Calculated properties

| Crystal | Symmetry | System | Method | Remark | E_surf [J m-2] |
|---|---|---|---|---|---|
| NbMoO4 | Pca21 | (011) surface | r2SCAN+U | perhaps lowered by a distortion | 1.35 |
| MoFeGe | F-43m | (331) surface, without spin polarization | r2SCAN+rVV10 | - | 3.04 |
| rhombohedral silver bismuth selenide | R-3m | (10-17) surface | r2SCAN+rVV10 | - | 0.55 |
| Fe3Ni24Ge5 | Pm-3m | (111) surface | r²SCAN | - | 1.91 |
| LaPd5 | P6/mmm | (11-21) surface | r²SCAN | - | 1.40 |
| SrO2 (strontium peroxide) | R-3 | (01-12) surface | r²SCAN | - | 0.13 |
| Mo4NH2 | Pbam | (100) surface | r²SCAN | - | 2.32 |
| Sc6Mn3Ni6RuGa2 | C2/m | (10-1) surface | r²SCAN | - | 1.86 |